| Compound | System | Method | Remark | Screening contribution to the Si 2p binding-energy shift with respect to the average inside the a-Si3N4 without the defect [eV] |
|---|---|---|---|---|
| SiO2 on Si3N4 | Si atom (bonded to 4 O at 1.58 to 1.80 Å; 2.7 Å from the defect's centre; 3.3 Å into the amorphous SiO2 from the interface) at an O vacancy (charge +2; 5.2 Å into the amorphous SiO2 from the interface) in a stack | PBEsol ΔSCF on HSE06 geometries | atoms' shifts narrowly missed their lab check; one small model of the interface; the frozen core made Si's shifts 12% too large in test molecules; includes this model's interface dipole | 0.74 |